hafnium dioxide, (100)-oriented slab, thickness ≈ 9 Å, Zr substituted for the outermost Hf; PBEsol; computed smallest direct gap 3.027 eV
SnF2 in Fm-3m, (111) surface, 13.4 Å film; LAK; ionization energy 5.7 eV
barium iron tantalate in P4/mmm, No. 123, oxygen-site nitrogen (N_O) (next to 1 Ta), N doping level: 16.7%; r²SCAN (remark: doubtful: the average over energy may be far from the value at the Fermi level itself, and can even change the other way); density of states within about 0.4 eV of the Fermi level 0.119 states/eV per atom; spin polarisation near the Fermi level 50.17 %
Si2CGe in Pmm2, No. 25, silicon-site cobalt (Co_Si) (next to 2 Ge and 2 Si), 1/16 substitution; GFN1-xTB (tight binding); density of states within about 0.4 eV of the Fermi level 0.223 states/eV per atom
In3AlGa2Se3Te3, atomically thin sheet; PBEsol; formation energy -0.4 eV/atom
In2GaN3 in Cmc2_1, No. 36, (100) face, film thickness 10.4 Å; LDA; electron affinity 4.9 eV
NbNiAl2 in I-4m2, No. 119, (100) face, film thickness 9.4 Å; PBE; work function 4.2 eV
K2Sn2CTe in P3m1, No. 156, (11-20) face, film thickness 3.8 Å; PBEsol; surface energy 0.2 J/m2
MgZnTe2 in P3m1, No. 156, (11-20) face, film thickness 6.6 Å; PBE+D3; computed smallest direct gap 2.571 eV
wurtzite zinc(II) sulfide in P6_3mc, No. 186, (11-20) face, film thickness 5.7 Å; PET-OMAD-S+D3(BJ) (machine-learned potential); surface energy 0.8 J/m2
Ti6AlTlN2 in Fm-3m, No. 225; PET-OMat-S (machine-learned potential); formation energy -0.9 eV/atom
CoZnSiO4 in Imma, No. 74; PBEsol; lattice constant a 5.615 Å; lattice constant b 5.760 Å; lattice constant c 8.415 Å
wurtzite aluminum antimonide, (11-20) face, film thickness 4.4 Å; CHGNet 0.3.0 (machine-learned potential); surface energy 0.4 J/m2
Bi2RuScO6 in R3, No. 146, bismuth-site tin (Sn_Bi) (site 1 of 2), 1/6 substitution; PBEsol; net spin moment of the cell 3.995 μB; largest spin moment on one atom 1.030 μB
VFeBr6 in R3, sheet, 1 layer; rev-vdW-DF2 (remark: not the ground state); mean distance to the nearest neighbour 2.514 Å; height between the outermost atoms 2.903 Å; lattice constant a 6.392 Å
InSi2TaO8 in I-4m2; optB86b-vdW; computed widest gap near the Fermi level 3.556 eV; computed gap between filled and empty levels 3.556 eV
HZO, (001)-oriented slab, ~7 Å thick ({100} of the parent tetragonal lattice), outermost O replaced by Se; revTPSS (remark: doubtful); work function 4.0 eV
CdHgZnTe3, (010)-oriented slab, ~9 Å thick ({100} of the parent tetragonal lattice), outermost Te replaced by S; PBE; electron affinity 4.8 eV
rock-salt InAs in Fm-3m, (001) surface, 17.3 Å film; PBE+D3(BJ); density of states within about 0.2 eV of the Fermi level 0.612 states/eV per atom
Ti2CO2 in I-4m2, No. 119, (100) face, film thickness 9.8 Å; PBE (remark: doubtful: it includes the strain energy of another functional's geometry); surface energy 0.9 J/m2
SiGeN2O in P2_1, No. 4; SevenNet-0 (machine-learned potential); elastic Debye temperature 602.3 K
B1 yttrium mononitride, (001) face, film thickness 7.3 Å; HSE06@PBE; ionization energy 3.9 eV
SiGe in Pmma, No. 51, (100) face, d_slab = 3.9 Å, hydrogen termination; PBE; ionization energy 5.0 eV
zircon-type BNbO4, (110) face, film thickness 4.4 Å; PBE; surface energy 1.2 J/m2
diiron arsenide in P4/nmm, No. 129, (100) face, film thickness 5.4 Å; PBEsol; surface energy 1.8 J/m2
LiIn in Pm-3m, No. 221, neutral lithium-on-indium antisite defect (Li_In), 32-atom host supercell, In-rich regime; PBEsol (remark: doubtful: it includes the strain energy of another functional's geometry); formation energy 0.8 eV
hcp iron, (0001) face, film thickness 3.8 Å; r²SCAN (remark: doubtful: it includes the strain energy of another functional's geometry); surface energy 3.0 J/m2; vs experimental value: Fe (α (bcc), Im-3m): mean surface energy 2.2 J/m²
AuCuSn2 in P-3m1, No. 164, (11-20) face, film thickness 6.5 Å; PBE; density of states within about 0.2 eV of the Fermi level 0.595 states/eV per atom
MnBi2Se2Te2 in R-3m, No. 166; PBE+D3(BJ); mean electron effective mass 0.12 m_e
BiSbTe3 in P2_1/m, No. 11; LDA (remark: doubtful: it includes the strain energy of another functional's geometry); formation energy -0.2 eV/atom
Fe3NiO4 in Pm-3m; PBE; density 6.089 g/cm³; mean distance to the nearest neighbour 2.147 Å; lattice constant a 4.293 Å; mean distance from Fe to its 6 nearest neighbours 2.147 Å; mean distance from Ni to its 6 nearest neighbours 2.147 Å
3R-CuRhO2, (11-20) face, film thickness 9.2 Å; PBE+rVV10L; electron affinity 4.6 eV